Simulation summary

Q: What does r2SCAN+rVV10 give for the ligand transfer F* + Hhfac → hfac* + HF, which hands hfac to a top Si atom (originally bonded to 3 O and 1 F) on amorphous SiO2 with 4.1 F/nm² (1.45 nm² cell) (remark: one patch of a glass that a learned potential made)?
A: The O-Si distance at the transition state (a bond that the reaction forms) is 1.71 Å, the H-F distance at the transition state (a bond that the reaction forms) is 1.14 Å, the H-O distance at the transition state (a bond that the reaction breaks) is 1.18 Å, the F-Si distance at the transition state (a bond that the reaction breaks) is 1.95 Å and the lower bound on the transition state's imaginary frequency is 148 cm-1.